r2SCAN with HSE06 band edges gives carbon-site tungsten in β-SiC (in the growth that favours it most, with chemical potentials relative to the elements of -0.15 eV for W and -0.2 eV for C) (remark: an unsure finite-size correction; not checked against measurements) a defect formation energy at the valence band maximum (q = +4) of 5.76 eV and a defect formation energy at the valence band maximum (q = +3) of 5.85 eV.
r2SCAN with HSE06 band edges gives oxygen-site boron in monoclinic HfO₂ (on the 4e site with 3 Hf + 1 O neighbours at a mean 2.19 Å, in the growth that favours it most, with chemical potentials relative to the elements of -1.57 eV for B and -5.67 eV for O) (remark: not checked against measurements) a defect formation energy at the valence band maximum (q = +4) of -9.05 eV, a defect formation energy at the valence band maximum (q = +3) of -6.31 eV, a defect formation energy at the valence band maximum (q = +2) of -2.77 eV, a defect formation energy at the valence band maximum (q = +1) of 0.76 eV, a defect formation energy at the valence band maximum (q = 0) of 5.06 eV and a defect formation energy at the valence band maximum (q = -1) of 9.56 eV.
r2SCAN+rVV10 with HSE06 band edges predicts that an interstitial zinc atom in hexagonal BN (in the growth that favours it most, with chemical potentials relative to the elements of 0 eV for Zn) (remark: a lower state may be missing; not checked against measurements) has a defect formation energy at the valence band maximum (q = +1) of 1.94 eV, a defect formation energy at the valence band maximum (q = 0) of 4.70 eV, a defect formation energy at the valence band maximum (q = -1) of 9.80 eV, a defect formation energy at the valence band maximum (q = -2) of 15.71 eV and an energy of defect formation with the Fermi level at the gap centre of 4.70 eV.
r2SCAN+rVV10 with HSE06 band edges + a hydrogenic model with r2SCAN's band mass gives Mg on In's site in zinc-blende InSb (F-43m) (in the growth that favours it most, with chemical potentials relative to the elements of -0.82 eV for Mg and -0.41 eV for In) (remark: an unsure finite-size correction; not checked against measurements) a defect formation energy at the valence band maximum (q = 0) of 0.64 eV.
r2SCAN with HSE06 band edges gives Cu on Zr's site in ZrO2 (P42/nmc) (in the growth that favours it most, with chemical potentials relative to the elements of -0.47 eV for Cu and -8.96 eV for Zr) (remark: not checked against measurements) a defect formation energy at the valence band maximum (q = -1) of 4.83 eV, a defect formation energy at the valence band maximum (q = -2) of 6.84 eV, a defect formation energy at the valence band maximum (q = -3) of 10.55 eV and an energy of defect formation with the Fermi level at the gap centre of 1.13 eV.
r2SCAN with HSE06 band edges gives zirconium-site lanthanum in ordered Hf₀.₅Zr₀.₅O₂ (#4) (an ordered alloy, in the growth that favours it most, with chemical potentials relative to the elements of -8.08 eV for La and -9.04 eV for Zr) (remark: not checked against measurements) a defect formation energy at the valence band maximum (q = +1) of 2.65 eV, a defect formation energy at the valence band maximum (q = -1) of 3.60 eV and an energy of defect formation with the Fermi level at the gap centre of 0.75 eV.
r2SCAN with HSE06 band edges + a polaron self-interaction correction predicts that tantalum-site yttrium in ferroelectric LiTaO₃ (in the growth that favours it most, with chemical potentials relative to the elements of -8.48 eV for Y and -8.51 eV for Ta) (remark: not checked against measurements) has a defect formation energy at the valence band maximum (q = -1) of 5.61 eV.
r2SCAN with HSE06 band edges predicts that oxygen-site fluorine in ceria (CeO₂) (#225) (with chemical potentials relative to the elements of 0 eV for F and 0 eV for O) (remark: not checked against measurements) has a defect formation energy at the valence band maximum (q = +1) of -3.98 eV and an energy of defect formation with the Fermi level at the gap centre of -2.17 eV.
r2SCAN+rVV10 with HSE06 band edges predicts that oxygen-site arsenic in tetragonal SnO (in the growth that favours it most, with chemical potentials relative to the elements of -0.2 eV for As and -2.93 eV for O) (remark: an unsure finite-size correction; not converged with the cell's size; not checked against measurements) has a defect formation energy at the valence band maximum (q = -1) of 2.76 eV and an energy of defect formation with the Fermi level at the gap centre of 2.62 eV.
hybrid DFT (HSE06) gives As on S's site in wurtzite CdS (P63mc) (with the pure elements as reservoirs) (remark: an unsure finite-size correction; not checked against measurements) a defect formation energy at the valence band maximum (q = +5) of 1.08 eV.
r2SCAN+rVV10 with HSE06 band edges + a hydrogenic model with r2SCAN's band mass predicts that indium-site beryllium in zincblende InP (in the growth that favours it most, with chemical potentials relative to the elements of -0.22 eV for Be and -0.22 eV for In) (remark: not checked against measurements) has a defect formation energy at the valence band maximum (q = 0) of 1.26 eV.